First-principles data

At the r2SCAN+rVV10 level, BiScTe3 in Pnma shows a volume of 32.9 Å³/atom.